{"compound": "cubic BN", "system": "arsenic-on-boron substitution, electrically neutral", "method": "PBEsol", "remark": "from a small supercell, whose images affect the defect strongly", "As–N distance to the 3 nearest N neighbors [angstrom]": 1.81, "radial force constant kr between As and each of its 3 nearest N neighbours [eV/Å²]": 18.9, "As–N distance (4th nearest N atom) [angstrom]": 1.94, "bond-stretching force constant k between As and its 4th closest N atom [eV/Å²]": 6.2}